Simulation summary

1. hexagonal Mo3Mg2O8 [P6_3mc], conduction-band electrons: HSE06 + SOC (remark: The electrons are so heavy that they may hop rather than move in bands, which the calculation assumes) highest power factor over relaxation time (300 K) 17 ×10¹⁰ W/(m K² s), highest power factor over relaxation time (600 K) 15 ×10¹⁰ W/(m K² s), highest power factor over relaxation time (900 K) 13 ×10¹⁰ W/(m K² s)